Calculated properties

Ag2CdGeTe4 in I-4; r²SCAN+rVV10; formation energy -0.2 eV/atom
Ti4Ta7Mn in P4/mmm; PBEsol; formation energy 0.1 eV/atom
Cs3Cd2NbS6 in C2/c; r²SCAN+rVV10; formation energy -1.2 eV/atom
MnFeCo2 in Fm-3m; r2SCAN; formation energy -0.2 eV/atom
LaNiB in P-1; r2SCAN; formation energy -0.3 eV/atom
Ti3Nb2Sb in P-3m1; r2SCAN; formation energy -0.3 eV/atom
Sr3BiO5 in Pm; r2SCAN; formation energy -2.4 eV/atom
SrAu2S2 in I4_1/amd; r2SCAN; formation energy -1.1 eV/atom